According to DFT (LDA), Mg/Si co-substituted wurtzite AlN with cation-site fractions of 4.17% Mg and 4.17% Si (fully relaxed Al44Mg2Si2N48 supercell, one special quasi-random structure) (remark: the same calculation in r2SCAN+rVV10 missed its lab check) has an electromechanical coupling factor kt² of 7.9 %.